Computed values

Ca$_{3}$RhO$_{6}$ (space group R-3, no. 148)
functional: DFT-r2SCAN
bulk over shear modulus: 2.48
longitudinal sound speed: 6.70 km/s
transverse sound speed: 3.43 km/s
mean sound speed: 3.85 km/s
Debye temperature: 479 K
minimum lattice thermal conductivity: 1.3 W/(m K)

BaSeO4 (space group P21/c)
functional: DFT-r2SCAN
bulk over shear modulus: 2.21
longitudinal sound speed: 4.23 km/s
transverse sound speed: 2.25 km/s
mean sound speed: 2.51 km/s
Debye temperature: 293 K
minimum lattice thermal conductivity: 0.75 W/(m K)

Sc$_{6}$Ni$_{5}$Cu (space group Cmmm, no. 65)
functional: DFT-r2SCAN
remark: metallic, and in good metals electrons carry most of the heat
bulk over shear modulus: 2.37
longitudinal sound speed: 5.67 km/s
transverse sound speed: 2.95 km/s
mean sound speed: 3.30 km/s
Debye temperature: 391 K
minimum lattice thermal conductivity: 1.0 W/(m K)

BaZn$_{2}$Si$_{2}$O$_{7}$ (space group Cmcm, no. 63)
functional: DFT-r2SCAN
bulk over shear modulus: 3.26
longitudinal sound speed: 5.63 km/s
transverse sound speed: 2.63 km/s
mean sound speed: 2.96 km/s
Debye temperature: 365 K
minimum lattice thermal conductivity: 1.0 W/(m K)

Y6GaTe3S2 (space group C2/m)
functional: r2SCAN+rVV10
remark: metallic, and in good metals electrons carry most of the heat
bulk over shear modulus: 1.61
longitudinal sound speed: 4.86 km/s
transverse sound speed: 2.83 km/s
mean sound speed: 3.14 km/s
Debye temperature: 317 K
minimum lattice thermal conductivity: 0.67 W/(m K)

HfCuGaGe (space group P4/nmm, no. 129)
functional: DFT-r2SCAN
remark: metallic, and in good metals electrons carry most of the heat
bulk over shear modulus: 1.71
longitudinal sound speed: 4.73 km/s
transverse sound speed: 2.71 km/s
mean sound speed: 3.01 km/s
Debye temperature: 355 K
minimum lattice thermal conductivity: 0.88 W/(m K)

MoSb$_{2}$Se (space group P2$_{1}$/c, no. 14)
functional: DFT-r2SCAN
remark: metallic, and in good metals electrons carry most of the heat
bulk over shear modulus: 1.65
longitudinal sound speed: 3.57 km/s
transverse sound speed: 2.07 km/s
mean sound speed: 2.29 km/s
Debye temperature: 232 K
minimum lattice thermal conductivity: 0.50 W/(m K)

Ta$_{5}$Ge (space group Cmmm, no. 65)
functional: DFT-r2SCAN
remark: metallic, and in good metals electrons carry most of the heat
bulk over shear modulus: 3.12
longitudinal sound speed: 4.31 km/s
transverse sound speed: 2.04 km/s
mean sound speed: 2.30 km/s
Debye temperature: 263 K
minimum lattice thermal conductivity: 0.69 W/(m K)

Zn$_{3}$Fe$_{4}$Mo$_{6}$O$_{24}$ (space group P-1, no. 2)
functional: r2SCAN+U
bulk over shear modulus: 2.42
longitudinal sound speed: 4.43 km/s
transverse sound speed: 2.29 km/s
mean sound speed: 2.56 km/s
Debye temperature: 317 K
minimum lattice thermal conductivity: 0.87 W/(m K)

AuGa (space group Pnma, no. 62)
functional: DFT-r2SCAN
remark: metallic, and in good metals electrons carry most of the heat
bulk over shear modulus: 3.58
longitudinal sound speed: 3.33 km/s
transverse sound speed: 1.50 km/s
mean sound speed: 1.69 km/s
Debye temperature: 193 K
minimum lattice thermal conductivity: 0.52 W/(m K)

Ge5Si11 (space group Cm)
functional: DFT-r2SCAN
bulk over shear modulus: 1.36
longitudinal sound speed: 7.26 km/s
transverse sound speed: 4.42 km/s
mean sound speed: 4.88 km/s
Debye temperature: 528 K
minimum lattice thermal conductivity: 1.2 W/(m K)

Pd$_{6}$Au$_{2}$Zn (space group C2/m, no. 12)
functional: DFT-r2SCAN
remark: metallic, and in good metals electrons carry most of the heat
bulk over shear modulus: 3.72
longitudinal sound speed: 4.20 km/s
transverse sound speed: 1.87 km/s
mean sound speed: 2.11 km/s
Debye temperature: 253 K
minimum lattice thermal conductivity: 0.72 W/(m K)

VPd$_{5}$Pt$_{4}$ (space group C2/m, no. 12)
functional: DFT-r2SCAN
remark: metallic, and in good metals electrons carry most of the heat
bulk over shear modulus: 2.88
longitudinal sound speed: 4.57 km/s
transverse sound speed: 2.23 km/s
mean sound speed: 2.50 km/s
Debye temperature: 303 K
minimum lattice thermal conductivity: 0.83 W/(m K)

Rb$_{4}$Ag$_{2}$SbP (space group Amm2, no. 38)
functional: r2SCAN+rVV10
bulk over shear modulus: 2.46
longitudinal sound speed: 2.71 km/s
transverse sound speed: 1.39 km/s
mean sound speed: 1.56 km/s
Debye temperature: 144 K
minimum lattice thermal conductivity: 0.29 W/(m K)

Mg$_{8}$Sn$_{2}$Si (space group C2/m, no. 12)
functional: DFT-r2SCAN
remark: metallic, and in good metals electrons carry most of the heat
bulk over shear modulus: 3.01
longitudinal sound speed: 4.33 km/s
transverse sound speed: 2.08 km/s
mean sound speed: 2.34 km/s
Debye temperature: 245 K
minimum lattice thermal conductivity: 0.58 W/(m K)

pyrochlore Y2Hf2O7 (space group Fd-3m)
functional: DFT-r2SCAN
bulk over shear modulus: 1.77
longitudinal sound speed: 6.52 km/s
transverse sound speed: 3.70 km/s
mean sound speed: 4.12 km/s
Debye temperature: 521 K
minimum lattice thermal conductivity: 1.4 W/(m K)

LaMoN$_{3}$ (space group C2/c, no. 15)
functional: DFT-r2SCAN
bulk over shear modulus: 2.38
longitudinal sound speed: 5.01 km/s
transverse sound speed: 2.60 km/s
mean sound speed: 2.91 km/s
Debye temperature: 342 K
minimum lattice thermal conductivity: 0.88 W/(m K)

La$_{2}$Pt$_{4}$AgSi$_{3}$ (space group P-4m2, no. 115)
functional: DFT-r2SCAN
remark: metallic, and in good metals electrons carry most of the heat
bulk over shear modulus: 4.56
longitudinal sound speed: 4.13 km/s
transverse sound speed: 1.70 km/s
mean sound speed: 1.93 km/s
Debye temperature: 215 K
minimum lattice thermal conductivity: 0.59 W/(m K)

C3H3CsN2O3S (space group P21/c)
functional: r2SCAN+rVV10
bulk over shear modulus: 2.25
longitudinal sound speed: 3.38 km/s
transverse sound speed: 1.78 km/s
mean sound speed: 1.99 km/s
Debye temperature: 253 K
minimum lattice thermal conductivity: 0.70 W/(m K)

BaYCu$_{2}$Ge$_{2}$ (space group P-3m1, no. 164)
functional: DFT-r2SCAN
remark: metallic, and in good metals electrons carry most of the heat
bulk over shear modulus: 1.74
longitudinal sound speed: 4.38 km/s
transverse sound speed: 2.50 km/s
mean sound speed: 2.78 km/s
Debye temperature: 294 K
minimum lattice thermal conductivity: 0.66 W/(m K)

Sc$_{2}$CoCu (space group P4/mmm, no. 123)
functional: DFT-r2SCAN
remark: metallic, and in good metals electrons carry most of the heat
bulk over shear modulus: 1.87
longitudinal sound speed: 5.54 km/s
transverse sound speed: 3.10 km/s
mean sound speed: 3.45 km/s
Debye temperature: 405 K
minimum lattice thermal conductivity: 1.0 W/(m K)

Sc$_{2}$Rh$_{4}$ZnAl (space group P4/mmm, no. 123)
functional: DFT-r2SCAN
remark: metallic, and in good metals electrons carry most of the heat
bulk over shear modulus: 2.20
longitudinal sound speed: 5.78 km/s
transverse sound speed: 3.08 km/s
mean sound speed: 3.44 km/s
Debye temperature: 417 K
minimum lattice thermal conductivity: 1.1 W/(m K)

RhSnIrO$_{6}$ (space group P4$_{2}$nm, no. 102)
functional: DFT-r2SCAN
bulk over shear modulus: 2.43
longitudinal sound speed: 6.69 km/s
transverse sound speed: 3.45 km/s
mean sound speed: 3.86 km/s
Debye temperature: 515 K
minimum lattice thermal conductivity: 1.5 W/(m K)

UCoGe (space group Pnma, no. 62)
functional: DFT-r2SCAN
remark: metallic, and in good metals electrons carry most of the heat
bulk over shear modulus: 2.02
longitudinal sound speed: 3.88 km/s
transverse sound speed: 2.12 km/s
mean sound speed: 2.36 km/s
Debye temperature: 270 K
minimum lattice thermal conductivity: 0.67 W/(m K)